Computed values

| formula | symmetry | theory | remark | magnetic moment per atom [μ_B/atom] |
|---|---|---|---|---|
| hexagonal ZnTiO$_3$ | - | r2SCAN+rVV10 | - | 0.0 |
| TlPm$_2$I$_2$ | R-3m | rev-vdW-DF2 | 4f moments left out | 0.0 |
| HfGeSe | P4/nmm | DFT-r2SCAN | - | 0.0 |
| Zr$_3$IrN | Cmcm | DFT-r2SCAN | - | 0.0 |